Computed values

Compound & Symmetry & System & Functional & Maximum spin magnetic moment on a single atom [μB] \\
\hline
Ba2Ag2CoO2Se2 & I4/mmm, no. 139 & (100) surface plane, film 4.0 angstroms in thickness & HSE06 & 2.589 \\